First-principles data

HSE06 on r2SCAN geometries gives an In atom (with a share of the trapped electrons; neighbours O at 2.11, 2.12 and 2.21 Å; nearest metal Zn at 2.64 Å; 1.87 Å from the defect) at an O vacancy (charge 0; the missing O was bonded to 2 In and 1 Zn; nearest metals Zn at 1.6 Å, In at 1.9 Å, In at 2.5 Å, Ga at 3.0 Å and Ga at 3.5 Å) in low-density non-crystalline InGaZnO4 (mass density 4.75 g/cm³) (remark: such values missed their lab check, which had only other elements; a learned potential made the glass) a quadrupole coupling C_Q of ¹¹⁵In of -271 MHz and a field-gradient asymmetry η of 0.23.
r²SCAN predicts that an In atom (bonded to 5 O; 3.85 Å from the defect) at an O vacancy (charge +2; the missing O was bonded to 2 In and 1 Ga; nearest metals In at 2.1 Å, Ga at 2.4 Å, In at 2.8 Å, In at 3.1 Å and In at 3.5 Å) in a-In-Ga-O (cation ratio In:Ga = 3:1) (remark: such values missed their lab check, which had only other elements; a learned potential made the glass; includes a lasting rearrangement of the glass) has a quadrupole coupling C_Q of ¹¹⁵In of 234 MHz and a field-gradient asymmetry η of 0.31.
HSE06 on r2SCAN geometries gives an In atom (bonded to 5 O; 3.42 Å from the defect) at interstitial H (charge +1; as a hydroxyl; nearest metals Ga at 2.4 Å, In at 2.6 Å, In at 2.9 Å, In at 3.1 Å and In at 3.3 Å) in amorphous indium gallium zinc oxide with an atomic ratio of In:Ga:Zn = 10:1:1 (remark: such values missed their lab check, which had only other elements; a learned potential made the glass; includes a lasting rearrangement of the glass) a quadrupole coupling C_Q of ¹¹⁵In of 310 MHz.
HSE06 on r2SCAN geometries gives an In atom (bonded to 6 O; 3.54 Å from the defect) at interstitial H (charge -1; as H on metal; nearest metals Zn at 1.6 Å, Zn at 1.7 Å, Zn at 2.9 Å, Ga at 3.2 Å and In at 3.5 Å) in amorphous In-Ga-Zn oxide (In:Ga:Zn = 1:1:4) (remark: such values missed their lab check, which had only other elements; a learned potential made the glass; usually not the lowest form at this charge; includes a lasting rearrangement of the glass) a quadrupole coupling C_Q of ¹¹⁵In of -125 MHz.
r2SCAN with semicore states predicts that an In atom (bonded to 4 O at 2.02 to 2.18 Å) in amorphous In-Ga-Zn oxide (In:Ga:Zn = 5:1:3) (defect-free, quenched sample 3) (remark: such values missed their lab check, which had only other elements; a learned potential made the glass) has a quadrupole coupling C_Q of ¹¹⁵In of -308 MHz.
HSE06 on r2SCAN geometries predicts that an In atom (bonded to 5 O; 3.57 Å from the defect) at an O vacancy holding one H (charge +1; as H on metal; the missing O was bonded to 3 In and 1 Ga; nearest metals Ga at 1.9 Å, In at 2.2 Å, In at 2.4 Å, In at 2.5 Å and Ga at 3.4 Å) in amorphous indium gallium zinc oxide with an atomic ratio of In:Ga:Zn = 2:1:2 (remark: such values missed their lab check, which had only other elements; a learned potential made the glass) has a quadrupole coupling C_Q of ¹¹⁵In of -194 MHz.
r²SCAN gives an In atom (bonded to 7 O; 3.23 Å from the defect) at interstitial H (charge +1; as a hydroxyl; nearest metals Ga at 2.3 Å, Ga at 2.3 Å, Ga at 2.5 Å, Ga at 2.9 Å and In at 3.2 Å) in amorphous In-Ga oxide (In:Ga = 1:1) (remark: such values missed their lab check, which had only other elements; a learned potential made the glass) a quadrupole coupling C_Q of ¹¹⁵In of -229 MHz and a field-gradient asymmetry η of 0.32.
r²SCAN gives an In atom (bonded to 6 O; 3.72 Å from the defect) at interstitial H (charge -1; as H on metal; nearest metals Zn at 1.6 Å, In at 1.9 Å, In at 2.9 Å, Zn at 3.1 Å and In at 3.5 Å) in amorphous In-Zn oxide (In:Zn = 5:1) (remark: such values missed their lab check, which had only other elements; a learned potential made the glass; usually not the lowest form at this charge) a quadrupole coupling C_Q of ¹¹⁵In of 253 MHz and a field-gradient asymmetry η of 0.34.
r2SCAN with semicore states gives an In atom (bonded to 6 O at 2.08 to 2.27 Å) in amorphous indium gallium zinc oxide with an atomic ratio of In:Ga:Zn = 3:1:1 (quenched, defect-free, sample ID 1) (remark: such values missed their lab check, which had only other elements; a learned potential made the glass) a quadrupole coupling C_Q of ¹¹⁵In of 109 MHz.
LAK on r2SCAN geometries gives an In atom (bonded to 6 O; 3.02 Å from the defect) at an O vacancy holding two H (charge +2; as one H on metal and a hydroxyl; the missing O was bonded to 1 Ga and 3 Zn; nearest metals Zn at 1.8 Å, Zn at 1.9 Å, Zn at 2.1 Å, Ga at 2.4 Å and In at 3.4 Å) in amorphous indium gallium zinc oxide with an atomic ratio of In:Ga:Zn = 1:2:1 (remark: such values missed their lab check, which had only other elements; a learned potential made the glass) a quadrupole coupling C_Q of ¹¹⁵In of 252 MHz.
LAK on r2SCAN geometries predicts that an In atom (bonded to 6 O at 2.13 to 2.27 Å) in amorphous indium gallium zinc oxide with an atomic ratio of In:Ga:Zn = 2:2:1 (quenched, defect-free, sample ID 7) (remark: such values missed their lab check, which had only other elements; a learned potential made the glass) has a quadrupole coupling C_Q of ¹¹⁵In of 164 MHz.
LAK on r2SCAN geometries predicts that an In atom (bonded to 5 O; 3.29 Å from the defect) at an O vacancy holding one H (charge +1; as H on metal; the missing O was bonded to 3 In; nearest metals In at 2.1 Å, In at 2.3 Å, In at 2.6 Å, In at 2.9 Å and In at 3.3 Å) in amorphous In-Ga-Zn oxide (In:Ga:Zn = 5:1:6) (remark: such values missed their lab check, which had only other elements; a learned potential made the glass) has a quadrupole coupling C_Q of ¹¹⁵In of -121 MHz.
r²SCAN gives an In atom (bonded to 6 O; 3.40 Å from the defect) at interstitial H (charge -1; as a hydroxyl; nearest metals Zn at 2.4 Å, Zn at 2.5 Å, In at 2.6 Å, In at 2.8 Å and In at 3.0 Å) in amorphous indium gallium zinc oxide with an atomic ratio of In:Ga:Zn = 2:1:1 (remark: such values missed their lab check, which had only other elements; a learned potential made the glass; metals trap two of the electrons, and in HSE06 such forms are almost never as stable as charge +1) a quadrupole coupling C_Q of ¹¹⁵In of -154 MHz and a field-gradient asymmetry η of 0.85.
r²SCAN predicts that an In atom (bonded to 4 O and 1 H; to 5 O without the defect; 1.98 Å from the defect) at an O vacancy holding one H (charge +1; as H on metal; the missing O was bonded to 1 In and 4 Zn; nearest metals Zn at 1.8 Å, Zn at 2.2 Å, In at 2.2 Å, Zn at 2.6 Å and Zn at 2.7 Å) in amorphous In-Zn oxide (In:Zn = 1:5) (remark: such values missed their lab check, which had only other elements; a learned potential made the glass) has a quadrupole coupling C_Q of ¹¹⁵In of 209 MHz and a field-gradient asymmetry η of 0.31.
LAK on r2SCAN geometries gives an In atom (bonded to 5 O; 2.65 Å from the defect) at interstitial H (charge -1; as a hydroxyl; nearest metals In at 2.6 Å, In at 2.7 Å, In at 2.7 Å, Zn at 2.9 Å and Zn at 3.1 Å) in a-In-Zn-O (cation ratio In:Zn = 1:1) (remark: such values missed their lab check, which had only other elements; a learned potential made the glass; metals trap two of the electrons, and in HSE06 such forms are almost never as stable as charge +1; includes a lasting rearrangement of the glass; the sign means little, as η is near 1) a quadrupole coupling C_Q of ¹¹⁵In of -210 MHz.
r²SCAN gives an In atom (bonded to 5 O at 2.05 to 2.25 Å) (the lower in coupling of 2 such) in amorphous indium gallium zinc oxide with an atomic ratio of In:Ga:Zn = 4:2:3 (quenched, defect-free, sample ID 6) (remark: such values missed their lab check, which had only other elements; a learned potential made the glass) a quadrupole coupling C_Q of ¹¹⁵In of 139 MHz and a field-gradient asymmetry η of 0.40.
r²SCAN gives an In atom (bonded to 4 O; to 5 O without the defect; 2.74 Å from the defect) at an O vacancy holding two H (charge +2; as one H on metal and a hydroxyl; the missing O was bonded to 2 In, 1 Ga and 1 Zn; nearest metals Ga at 1.9 Å, Zn at 2.4 Å, In at 2.7 Å, In at 3.0 Å and In at 3.7 Å) in amorphous indium gallium zinc oxide with an atomic ratio of In:Ga:Zn = 3:2:1 (remark: such values missed their lab check, which had only other elements; a learned potential made the glass) a quadrupole coupling C_Q of ¹¹⁵In of -405 MHz and a field-gradient asymmetry η of 0.36.
r²SCAN predicts that an In atom (bonded to 6 O at 2.09 to 2.29 Å) in amorphous form of In2O3 (quenched, defect-free, sample ID 3) (remark: such values missed their lab check, which had only other elements; a learned potential made the glass) has a quadrupole coupling C_Q of ¹¹⁵In of -268 MHz and a field-gradient asymmetry η of 0.50.
r²SCAN gives an In atom (bonded to 6 O; 2.68 Å from the defect) at interstitial H (charge -1; as a hydroxyl; nearest metals Ga at 2.3 Å, In at 2.7 Å, In at 2.7 Å, Zn at 3.1 Å and In at 3.2 Å) in amorphous In-Ga-Zn oxide (In:Ga:Zn = 3:1:2) (remark: such values missed their lab check, which had only other elements; a learned potential made the glass; metals trap two of the electrons, and in HSE06 such forms are almost never as stable as charge +1; includes a lasting rearrangement of the glass) a quadrupole coupling C_Q of ¹¹⁵In of 178 MHz and a field-gradient asymmetry η of 0.65.
HSE06 on r2SCAN geometries gives an In atom (bonded to 5 O; to 6 O without the defect; 2.24 Å from the defect) at an O vacancy holding one H (charge -1; as H on metal; the missing O was bonded to 3 In and 1 Zn; nearest metals Zn at 1.8 Å, In at 1.8 Å, In at 2.2 Å, Zn at 2.9 Å and In at 3.2 Å) in amorphous In-Zn oxide (In:Zn = 2:1) (remark: such values missed their lab check, which had only other elements; a learned potential made the glass; it may ionize in a larger cell; metals trap two of the electrons, and in HSE06 such forms are almost never as stable as charge +1) a quadrupole coupling C_Q of ¹¹⁵In of 271 MHz.
r²SCAN gives an In atom (with a share of the trapped electrons; neighbours O at 2.09, 2.22, 2.28 and 2.34 Å; nearest metal In at 2.88 Å; 2.95 Å from the defect) at interstitial H (charge -1; as a hydroxyl; nearest metals Zn at 2.3 Å, Zn at 2.3 Å, Zn at 2.4 Å, Zn at 2.5 Å and Zn at 2.7 Å) in a-In-Zn-O (cation ratio In:Zn = 1:3) (remark: such values missed their lab check, which had only other elements; a learned potential made the glass; it may ionize in a larger cell; metals trap two of the electrons, and in HSE06 such forms are almost never as stable as charge +1; includes a lasting rearrangement of the glass) a quadrupole coupling C_Q of ¹¹⁵In of -306 MHz and a field-gradient asymmetry η of 0.51.
LAK on r2SCAN geometries predicts that an In atom (bonded to 6 O at 2.07 to 2.53 Å) in amorphous In-Ga oxide (In:Ga = 1:2) (defect-free, quenched sample 1) (remark: such values missed their lab check, which had only other elements; a learned potential made the glass) has a quadrupole coupling C_Q of ¹¹⁵In of 241 MHz.